Formula & System & Theory & Remark & C_Q(¹⁷O) [MHz] & Electric-field-gradient (EFG) asymmetry η \\
\hline
low-density amorphous structure of InGaZnO$_4$ at 4.75 grams per cubic centimetre & O atom (bonded to 1 In, 1 Ga and 1 Zn; 3.03 Å from the defect) at interstitial H (charge -1; as H on metal; nearest metals Ga at 1.6 Å, In at 2.6 Å, Zn at 2.7 Å, In at 3.4 Å and Ga at 3.6 Å) & r²SCAN & such values missed their lab check; a learned potential made the glass; usually not the lowest form at this charge & 5.01 & 0.45 \\